HSE06-D3(BJ)//r2SCAN+rVV10 with a ωB97M-V cluster correction gives the etch step (*Si)2GeCl2 + HCl(g) → (*Si)GeCl3 + *SiH (HCl breaking the Ge-Si back bond; once the site has reacted with 1 Cl2; Ge in place of the reacting Si atom) on mono-Cl-terminated Si(100)-(2×1) (one Cl bonded to each dimer atom) (in-plane supercell area: 1.18 nm2) (remark: not checked against measurements; includes the strain of a crowded layer) an initial-state adsorption energy E_ads (negative values indicate binding) of -0.25 eV and a reaction energy relative to the separated reactants of -0.76 eV. ωB97M-V//r2SCAN+rVV10 gives the reaction O-SiH2I* + H2O → O-SiH2(OH)* + HI (co-reactant's ligand exchange; following O-H* + SiH2I2 → O-SiH2I* + HI; the grafted Si is bonded to one O of the surface) on OH-covered a-SiO2 with 4.1 OH nm⁻² (1.45 nm² simulation cell) (remark: not checked against measurements; one patch of a glass that a learned potential made) a binding energy before reaction (negative if bound) of -0.49 eV, an E(separated products) − E(separated reactants) of -0.26 eV, an energy of reaction from isolated reactants to adsorbed products, before any product desorbs of -0.65 eV and a ΔE_des of the gaseous product of 0.40 eV.